{"compound": "Pb3SnO", "space_group": "Pm-3m, cubic", "method": "LAK", "formation enthalpy [eV atom⁻¹]": -0.34}
{"compound": "KGaSe2", "space_group": "I-42d, tetragonal", "method": "DFT (PBEsol)", "formation enthalpy [eV atom⁻¹]": -0.90}